First-principles data

According to DFT-r2SCAN, the Nb-Ir-Cu compound NbIr2Cu (I4/mmm, No. 139) has a DOS at EF with SOC of 0.54 per eV per atom and an atomization energy per atom with SOC of 6.18 eV/atom. According to DFT-r2SCAN, the calcium scandium platinum germanide Ca2ScPt3Ge4 (P-4m2, No. 115) has a DOS at EF with SOC of 0.48 per eV per atom. According to DFT-r2SCAN, the Nb-Rh-Pt compound NbRhPt4 (C2/m, No. 12) has a DOS at EF with SOC of 0.82 per eV per atom and an atomization energy per atom with SOC of 5.84 eV/atom. At the DFT-r2SCAN level, the Mn-Rh-Ir compound MnRhIr4 (C2/m, No. 12) shows a DOS at EF with SOC of 0.89 per eV per atom and an atomization energy per atom with SOC of 5.84 eV/atom. According to DFT-r2SCAN, Mg3Pt3Ga2 (P63/mcm) has a DOS at EF with SOC of 0.31 per eV per atom. According to DFT-r2SCAN, the Pt-Cu-Zn-Sn compound PtCuZn3Sn2 (P63/mmc, No. 194) has a DOS at EF with SOC of 0.24 per eV per atom. At the DFT-r2SCAN level, Zr9Ir7In14 (Fm-3m) shows a DOS at EF with SOC of 0.29 per eV per atom. At the DFT-r2SCAN level, YPtIn5 (P4/mmm) shows a DOS at EF with SOC of 0.38 per eV per atom. At the DFT-r2SCAN level, the Ba-Ni-In-Sn compound BaNi2InSn (P4/nmm, No. 129) shows a DOS at EF with SOC of 0.79 per eV per atom. At the DFT-r2SCAN level, the Zr-Mn-Bi compound Zr4MnBi (Pnma, No. 62) shows a DOS at EF with SOC of 0.58 per eV per atom. At the DFT-r2SCAN level, the Ca-Ni-Pt compound Ca4NiPt (C2/c, No. 15) shows a DOS at EF with SOC of 0.48 per eV per atom and an atomization energy per atom with SOC of 3.39 eV/atom. At the DFT-r2SCAN level, the titanium vanadium antimonide TiV5Sb2 (P-4m2, No. 115) shows a DOS at EF with SOC of 0.88 per eV per atom.